When triclinic C8H6O4 (space group P-1) is calculated with HSE06+D3(BJ), the calculated direct band gap is 3.807 eV.

We ran PBEsol on CaZn2O3 (space group Immm) (at 20 GPa) and found that its calculated direct band gap is 2.283 eV.

We ran r²SCAN+D3(BJ) on rhombohedral CGa4Cl6O (space group R3m) and found that its calculated direct band gap is 3.050 eV.

When triclinic C10H10Cl2HgN6O2 (space group P-1) is calculated with GW (G₀W₀@PBE), the calculated direct band gap is 4.990 eV.